NbWV2S8 [Pmm2], neutral Nb interstitial, 24-atom cell, from the pure elements | OFR2 (remark: doubtful: it includes the strain energy of another functional's geometry) | energy of formation -1.78 eV
Ca$_2$RhPdSn$_4$ [#38], neutral Ca antisite on the Rh site (CaRh), 32-atom simulation cell, with respect to the elemental phases | SevenNet-0 (machine-learned potential) (remark: doubtful: it relaxed to a cell whose proportions differ from the given one's by over 8%) | energy of formation 1.40 eV